| formula | space group | system | theory | lowest zone-center optical phonon frequency (negative if imaginary) [cm⁻¹] |
|---|---|---|---|---|
| SiSn | Amm2 | - | GFN1-xTB (tight binding) | -32.43 |
| rhombohedral BaGeF | R-3m | - | SevenNet-0 (machine-learned potential) | 53.10 |
| triclinic CuAgZnSiSTe3 | P1 | +1.6% biaxial strain in the (001) plane | r²SCAN | 44.65 |
| monoclinic Pb5HgTe6 | C2/m | - | PET-MAD-S 1.6 (machine-learned potential) | 20.40 |